Simulation summary

- Cd4GeSiO8 (No. 10), cell parameters taken from Cd4SnSiO8: DFT-r2SCAN computed band gap 1.02 eV
- NbTe4 (P4/mcc), +0.75% uniaxial strain along [001]: DFT-r2SCAN computed band gap 0.00 eV; vs experimental value: unstrained NbTe4 (P4/mcc): band gap = 0 eV (metallic, no gap)
- Na4Li4HfTiO8 (P-1): HSE03 computed band gap 4.19 eV
- AgH2OCl (No. 51), (001)-plane biaxial strain: -2%: DFT-HSE06 computed band gap 2.95 eV
- cubic TaC, (111)-plane biaxial strain: -2.4%: rev-vdW-DF2 computed band gap 0.00 eV
- Bi2TeO6 (No. 41), (001)-plane biaxial strain: -1.5%: DFT-HSE06 computed band gap 2.84 eV
- In2B4PSb5 (No. 156), (0001)-plane biaxial strain: +0.75%: DFT-HSE06 computed band gap 0.00 eV
- NaAg2AlF6 (No. 225), 1.5 GPa: TASK computed band gap 4.26 eV
- K2LiGaF6 (No. 225): DFT-r2SCAN computed band gap 7.51 eV
- Cd2Be4Se3Te3 (No. 156), (0001)-plane biaxial strain: +1.6%: DFT-HSE06 computed band gap 1.41 eV
- Co4As4Te3Se (No. 146), cell parameters taken from Ir4As4Te3Se: DFT-PBEsol computed band gap 0.17 eV
- Cd5BeS3Te3 (No. 8): DFT-HSE06 computed band gap 1.67 eV